orthorhombic lithium aluminum tantalum oxide Li4AlTaO6 [Amm2, #38] (+3% (100) biaxial strain) was studied in DFT (LDA), where its computed smallest direct gap equals 3.517 eV.

rutile HfO2 [P42/mnm] (+2% biaxial strain in the (001) plane) was studied in GW (G₀W₀@PBE), where its computed smallest direct gap equals 5.585 eV. As measured, unstrained HfO2 (phase not stated) has a smallest direct gap of 5.9 eV.